Simulation summary

HSE06 gives Mg5CdTeS2Se3 (Pmm2) a mass density of 4.392 g cm⁻³, an average nearest-neighbor distance ⟨d$_{NN}$⟩ of 2.677 angstrom, an a-axis length of 3.879 angstrom, a b-axis lattice constant of 5.520 angstrom, a c-axis length of 11.70 angstrom and a S–neighbour distance averaged over the 6 closest atoms of 2.687 angstrom.
r2SCAN predicts that CsTaN2 (I-42d) has a mass density of 6.628 g cm⁻³, an average nearest-neighbor distance ⟨d$_{NN}$⟩ of 2.298 angstrom, an a-axis length of 6.222 angstrom, a c-axis length of 8.849 angstrom and a mean bond length between the Cs site and its 4 nearest neighbours of 3.392 angstrom.